LAK on r²SCAN geometries predicts that an In atom (with a share of the trapped electrons; neighbours O at 2.09, 2.27, 2.30 and 2.61 Å; nearest metal In at 2.80 Å; 1.85 Å from the defect) at an O vacancy (charge 0; the missing O was bonded to 3 In; nearest metals In at 1.9 Å, In at 2.0 Å, In at 2.3 Å, In at 2.5 Å and In at 3.4 Å) in amorphous In2O3 (remark: such values missed their lab check, which had only other elements; a learned potential made the glass; it may ionize in a larger cell; includes a lasting rearrangement of the glass) has a ¹¹⁵In NMR quadrupolar coupling parameter C_Q of -456 MHz and a η_Q of 0.26.
harmonic transition-state theory on RPBE//rev-vdW-DF2 predicts that CHCHCHCHCHO* → CHCHCHCHCO* + H* on Pt(111) has a log10 of the forward rate constant in s⁻¹ at 200 °C of 7.5, a log10 of the forward rate constant in s⁻¹ at 300 °C of 8.4, a log10 of the forward rate constant in s⁻¹ at 400 °C of 9.0 and a log10(k_rev/s⁻¹) at 300 °C, per site at unit coverages of 4.3.
r²SCAN gives Cu solute at the Σ9(114)[1-10] STGB in fcc Ir (1.25 nm² per solute atom) (remark: only its sign was checked against measurements; the parted cell's thin grains changed as it relaxed) a free-surface minus interface segregation energy per solute atom (Rice-Wang, negative = embrittling), with the solute at its as-cleaved surface site of -0.31 eV and a work of separation with solute minus that without, per area (solute not moved to another surface site after cleavage) of -0.04 J m-2.
CCSD(T)//ωB97X-D3(BJ) gives the gas-phase dissociation ZnCpMe → ZnCp + CH3 (remark: not checked against measurements) a bond dissociation energy at 0 K of 3.11 eV.
HSE06 ΔSCF on r²SCAN+rVV10 geometries gives a surface Hf atom (bonded to 6 O, and to F of the adsorbate; 3.7 Å below the adsorbate-free surface's top heavy atom) beside intact adsorbed MoF6 on amorphous HfO2 with 6.7 F atoms/nm² (surface coverage 0.84 nm⁻²) (remark: its lab check passed, but had no case like this; one small patch, and a learned potential made the glass; the surface is metastable, as it has a lower form; its calibration, in a metal, may not carry over; a bond of the surface opens; less sure for a transition metal in a compound) a Hf 4f7/2 BE (vs. E_vac of the adsorbate-free surface, one-point calibration to experiment) of 22.18 eV.
r²SCAN predicts that the (11-20) surface of TaN (P-6m2) (WC-type structure, 16.1 Å slab, with a stepped cut in a cell of 2.88 × 10.17 Å) (remark: r2SCAN probably overstates the clean faces' magnetism) has a work function φ (the lower of its 2 distinct values) of 3.39 eV and a work function φ (the higher of its 2 distinct values) of 4.38 eV.
r²SCAN+rVV10 gives the etch step (*N)2Si(OH)2 + H2O(g) + H2O(g) → (*N)Si(OH)3 + *NH + H2O(g) (H2O breaking the Si-N back bond, with a second H2O as the proton's relay; once the site has reacted with 1 H2O; the site also has a dative bond to *NH2) on β-Si3N4(0001) surface with 6.0 OH groups and 6.0 NH groups per nm² (supercell cross-section 1.50 nm²) (remark: not checked against measurements; other bonds change too; the surface is metastable, as it has a lower form) an energy of the separated products relative to the separated reactants for the best site found of -1.94 eV.
rev-vdW-DF2 on r²SCAN+rVV10 geometries gives the reaction Ti-O + CH3OH → Ti-OCH3 + H-O of one molecule with one Ti-O bond in non-crystalline TiO2 (mean of representative bonds, n = 3) (remark: barely checked against measurements; a learned potential made the glass; probably about 0.2 eV too low, to judge by coupled cluster on molecules; the search is unsure in glasses with a metal; at some sites the attacked bond doesn't fully break; at some sites a higher saddle may lie on the way) a barrier height ΔE‡ relative to the infinitely separated molecule and glass of 3.80 eV.